DFT results

Task: estimate the DFT (PBEsol) result for a (001) slab of RbAuCdS$_2$ (Pcca, no. 54) (3.5 Å thin film).
Answer: E$_{surf}$ 0.29 J/m²

Q: What does DFT (PBEsol) give for a neutral As vacancy defect (site 5 of 5) in InGa$_6$As$_5$Sb$_2$ (Imm2, no. 44) (28-site supercell)?
A: The calculated HOMO-LUMO gap is 0.000 eV.

Q: What does HISS give for a (100) slab of MgPt$_2$In (I4/mmm, no. 139) (4.2 Å thin film) (remark: doubtful)?
A: The near-Fermi-level density of states (DOS, window half-width ≈ 0.2 eV) is 0.365 states/eV per atom.

Task: estimate the DFT-LDA result for a two-dimensional (2D) nanosheet of In$_2$S$_3$ (Cm, no. 8) (layer number N = 1) (remark: doubtful).
Answer: EA 5.37 eV